monoclinic In2AlGaN3As [Cm, monoclinic] by PET-OMat-S (machine-learned potential) => enthalpy of formation -0.2 eV per atom
hexagonal ZrTiN2 [P-6, hexagonal] by HSE06 hybrid DFT (remark: doubtful: it includes the strain energy of another functional's geometry) => enthalpy of formation -1.4 eV per atom